According to SevenNet-l3i5 (machine-learned potential), cubic MnCrNb2 (space group Fm-3m) has a lowest q = 0 optical phonon frequency ν_opt (minus sign if imaginary) of 144.3 cm^-1. According to r2SCAN, tetragonal CsO2 ((001) biaxial strain, ε_∥ = +2.4%, ε_⊥ = 0) has a lowest q = 0 optical phonon frequency ν_opt (minus sign if imaginary) of 113.6 cm^-1. According to HSE06, cubic AuFe4Ta (space group F-43m) (remark: doubtful) has a lowest q = 0 optical phonon frequency ν_opt (minus sign if imaginary) of 107.4 cm^-1. At the MACE-MPA-0+D3(BJ) (machine-learned potential) level, hexagonal InRbAsH (space group P6_3mc) shows a lowest q = 0 optical phonon frequency ν_opt (minus sign if imaginary) of 39.56 cm^-1. According to PET-OMAD-S (machine-learned potential), hexagonal Al3Nb5C (space group P6_3/mcm) has a lowest q = 0 optical phonon frequency ν_opt (minus sign if imaginary) of 64.87 cm^-1. At the HSE06 level, cubic CuCoRhTa (space group F-43m) shows a lowest q = 0 optical phonon frequency ν_opt (minus sign if imaginary) of 169.9 cm^-1. According to EAM (force field), CoNiPd2 (space group P-6m2) has a lowest q = 0 optical phonon frequency ν_opt (minus sign if imaginary) of 36.06 cm^-1. According to PBEsol, rhombohedral AlMgAsSe (space group R3m) has a lowest q = 0 optical phonon frequency ν_opt (minus sign if imaginary) of 58.55 cm^-1. At the r2SCAN level, monoclinic Ni2Pd2CoMn (space group P2/m) shows a lowest q = 0 optical phonon frequency ν_opt (minus sign if imaginary) of 50.73 cm^-1. At the MACE-MPA-0 (machine-learned potential) level, cubic PbCu2Dy (space group Fm-3m) shows a lowest q = 0 optical phonon frequency ν_opt (minus sign if imaginary) of 96.21 cm^-1. According to r2SCAN, hexagonal Cu2Ge3 (space group P6_3/mmc) has a lowest q = 0 optical phonon frequency ν_opt (minus sign if imaginary) of 47.73 cm^-1. At the r2SCAN level, CsZnInCl6 (space group P312) shows a lowest q = 0 optical phonon frequency ν_opt (minus sign if imaginary) of 44.20 cm^-1.